Calculated properties

| Compound | Space group | System | Method | Remark | Result |
|---|---|---|---|---|---|
| Pca2₁ Hf0.5Zr0.5O2 with 12.5% Fe on cation sites, compensated by vacancies on 3.12% of O sites | - | unstressed, one Hf14Zr14Fe4O62 SQS, uniform polarization inversion, polar → tetragonal → reversed polar | r²SCAN | not checked against measurements | ferroelectric switching barrier 69.6 meV per formula unit; relative energy of the reversed state (initial state = 0, dopants not redistributed) 61.1 meV per formula unit; spontaneous polarization Ps (half the switched charge along c) 38.8 μC/cm2 |
| bare TiN(100) surface | - | reaction Hf(MeCp)2Me(OMe) → C14H19HfO* + H* (by C-H scission, with the H going to the surface's N; Hf(MeCp)2Me(OMe) = methoxo(methyl)bis(methylcyclopentadienyl)hafnium), supercell area 1.16 nm², p_gas = 10 Pa | transition-state theory on rev-vdW-DF2//r²SCAN+rVV10 | this method missed its lab check on sticking probabilities; with estimated vibrations | log10 of the first-order rate constant for reaction of the adsorbed species, in s⁻¹, at 250 °C 3.0 |
| H2S adsorbed on Ru(0001) precovered with 1 ML H in fcc hollows | - | associative (non-dissociative) adsorption at 0.99 nm⁻² | r²SCAN+rVV10 | - | substrate deformation energy E_def,sub 0.00 eV; E(adsorbate in adsorbed geometry) − E(relaxed free adsorbate) 0.00 eV; E_int between the deformed adsorbate and surface -0.21 eV; dispersion component of the adsorption energy from the nonlocal correlation functional -0.14 eV; ΔZPVE upon adsorption 0.02 eV; highest harmonic ν̃ of the adsorbate 2699 1/cm |
| the reaction CH3NCH2* → CH3NCH* + H* on Si-terminated NbSi2(10-12) | - | - | RPBE//rev-vdW-DF2 | not checked against measurements | ΔEr (each adsorbed species calculated separately) -0.01 eV |
| a-Si3N4 slab terminated by NH2 (4.3 nm⁻²) and NH (4.3 nm⁻²) | - | reaction N-H* + MoO2Cl2 → N-MoO2Cl* + HCl at a full inhibitor layer of butyltrihydroxysilane (bound by Si(nBu)(OH)3 + NH2* → SiC4H11O3* + NH3; 3.4 per nm²), less one molecule per cell,, simulation cell cross-section 1.16 nm² | ωB97M-V//r²SCAN+rVV10 | not checked against measurements; its edge-sharing tetrahedra may be unusually reactive; one patch of a glass that a learned potential made; the reference layer relaxed to a lower form; the separated products may be too high; the slab has a lower form | overall reaction energy, separated reactants to separated products -0.01 eV |
| gaseous Co(CO)(NO)(NCMe) | - | name: (acetonitrile)(carbonyl)(nitrosyl)cobalt | ωB97X-D3(BJ) | - | central atom–ligand distance d(Co–C) 1.797 Å; shortest central atom–ligand distance d(Co–N) 1.712 Å; longest Co–N distance from the central atom to a ligand 1.993 Å; min ∠C-Co-N 111 °; maximum C-Co-N angle 120 °; N–Co–N interatomic angle 128 ° |
| bare NiAl(110) surface | - | O atom (bonded to C; one of 4 alike) of intact adsorbed Cr(CO)6, at a coverage of 1.08/nm² | r²SCAN ΔSCF on r²SCAN+rVV10 geometries | not checked against measurements; at best metastable, as a reacted form is lower; a charge-transfer final state, so the main line may lie higher | O 1s binding energy plus the adsorbate-free surface's work function minus the 1s binding energy of O bonded to C in gaseous Cr(CO)6 -2.00 eV; final-state contribution to the O 1s core-level shift relative to O bonded to C in gas-phase Cr(CO)6, with the work function of the adsorbate-free surface added -2.12 eV |
| Si-doped W(110) (one substitutional dopant, site 4.4 Å below the surface) | - | - | BEEF-vdW on rescaled rev-vdW-DF2 geometries | the same calculation in rev-vdW-DF2 missed its lab check on pure metals | formation energy of substitutional Si on the W site (referenced to the elemental solids) 0.53 eV |
| amorphous In-Ga oxide (In:Ga = 1:5) | - | O atom (neighbours Ga at 1.86 Å (which has 4 O), Ga at 1.89 Å (5 O), Ga at 1.89 Å (4 O); H at 2.23 Å; 2.23 Å from the defect) at interstitial H (charge 0; as H on metal; nearest metals Ga at 2.1 Å, Ga at 2.1 Å, Ga at 2.6 Å, Ga at 3.0 Å and Ga at 3.1 Å) | LAK on r²SCAN geometries | a learned potential made the glass; this form is never the stable one in HSE06 | Ns↑ − Ns↓ in the atom's PAW sphere 0.004 electrons; p spin population ρp inside the atom's PAW sphere 0.073 electrons |
| TlBi2 | P6/mmm | DFT-r2SCAN optimised crystal structure | r²SCAN + spin-orbit coupling | without dispersion, so weakly bound layers or chains may lie too far apart; the lattice has imaginary phonons at 295 K in one or more functionals | vF (Fermi-surface average) 9.98 ×10⁵ m/s |
| clean Mo(110) | - | O atom (in C5O5W; bonded to C, and to 3 Mo of the surface) of the adsorbed product of the step W(CO)6 → W(CO)5* + CO*, at a coverage of 0.89/nm² | PBEsol ΔSCF on r²SCAN+rVV10 geometries | its lab check passed, but had no case like this; the product may have lower forms | binding energy of the O 1s photoemission line (zero at the Fermi level, calibrated using one measured line) 531.96 eV |
| Pt | Fm-3m | freestanding [110]-oriented nanowire, 0.46 nm in diameter,, 3 atoms per period | r²SCAN on rescaled PBEsol geometries | not checked against measurements | energy per atom relative to the bulk crystal at 0 K 1.902 eV atom⁻¹; energy relative to bulk, normalised to the nominal surface area (T = 0 K) 2.28 J/m² |